Q: What does r²SCAN give for ScAlCO (P63mc)?
A: The ε<sub>misfit</sub> on Si(111) (best match with symmetry retained) is 2.8 %, the minimum matching area on Si(111) within 2% lattice mismatch is 116 Å², the epitaxial strain on Si(111) (best simple symmetry-preserving lattice match) is 18.7 % and the strain ε at the optimal simple lattice match with Si(111) is 18.7 %.